Crystal, Space group, Case, Method, Remark, Result
N-terminated ε-TaN(10-11) with one Ta atom 3.3 Å below the surface replaced by Cu, -, -, BEEF-vdW on rescaled rev-vdW-DF2 geometries, the same calculation in rev-vdW-DF2 missed its lab check on pure metals, "substitution energy (Cu taken from solid Cu, Ta returned to solid Ta) 3.60 eV"
alpha-Al2O3, R-3c, "Ge on Al's site, charge +1, no free-carrier scattering, 1e20 defects/cm³, averaged over directions", PBEsol (partly with r²SCAN force constants) + T-matrix and Boltzmann transport, the same calculation in r2SCAN missed its lab check on dopants that give free carriers; the defect's scattering is probably a little low, lattice thermal conductivity at 300 K (free paths limited by boundaries to 20 nm) 11.5 W/(m K); lattice thermal conductivity at 300 K (free paths limited by boundaries to 100 nm) 18.5 W/(m K); lattice thermal conductivity at 300 K (free paths limited by boundaries to 1000 nm) 26.8 W/(m K)
biaxially strained (−1.5%) clean Si(001)-(2×1), -, "reaction Si2H6(g) → Si2H5* + H* (dissociative adsorption) at the two atoms of one dimer (bare Si and bare Si), 2.29 nm² surface cell", r²SCAN+rVV10, -, Si-Si distance at the transition state (a bond that the reaction forms) 2.89 Å; H-Si distance at the transition state (a bond that the reaction forms) 1.62 Å; Si-H distance at the transition state (a bond that the reaction breaks) 1.70 Å; lower bound on the transition state's imaginary frequency 130 cm-1
OH-terminated α-cristobalite SiO2(101) bearing 4.9 single Si–OH groups per square nanometer, -, "surface O atom (bonded to H and Si, and to Hf of the adsorbate; donating an H bond to O; level with the adsorbate-free surface's top heavy atom) beside the adsorbed product of the step Ge-O-H* + HfCl4 → Ge-O-HfCl3* + HCl (earlier: GeCl4 binds at O-H and loses Cl as HCl, then H2O replaces the grafted group's Cl with OH, releasing HCl (three times)), coverage = 0.61/nm2", PBEsol ΔSCF on r²SCAN+rVV10 geometries, "its lab check passed, but had no case like this; the product may have lower forms", "core-level O 1s binding energy (from the vacuum level of the adsorbate-free surface, calibrated to one measured line) 539.42 eV; core-level O 1s binding-energy shift (relative to the substrate's own line) 1.48 eV"
clean Mo(110) surface, -, "C atom (bonded to H and 2 C, and to Mo of the surface; C-C 1.44 to 1.46 Å, C-surface Mo 2.46 Å) of intact adsorbed PhSH, coverage = 0.89/nm2", PBEsol ΔSCF on r²SCAN+rVV10 geometries, "its lab check passed, but had no case like this; at best metastable, as a reacted form is lower", "core-level C 1s binding energy (from the Fermi level, calibrated to one measured line) 284.96 eV"
gaseous SnF4(CO), -, name: carbonyltetrafluorotin, ωB97M-V without VV10//ωB97X-D3(BJ), -, dipole moment 2.59 D
5-layer stack of BN in Ab Bc Ab Bc Ca stacking, -, "stacking sequence read from the bottom up, capital letters denote anions", r²SCAN+rVV10, not checked against measurements, interlayer binding energy (per interface) 21.53 meV/Å²
O-site F in amorphous In-Zn mixed oxide ([In]:[Zn] = 5:1), -, "O site, first shell in the undefected cell: 2 Zn at 1.97, 2.01 Å + 2 In at 2.16, 2.18 Å", HSE06, a learned potential made the glass; not checked against measurements; one site in one model, "reaction energy of filling the O vacancy (negative if favourable) (from ½F2, charge 0 when empty and +1 when filled, Fermi level at the conduction band minimum) -5.44 eV; reaction energy of filling the O vacancy (negative if favourable) (from ½F2, charge +2 when empty and +1 when filled, Fermi level at the conduction band minimum) -4.16 eV"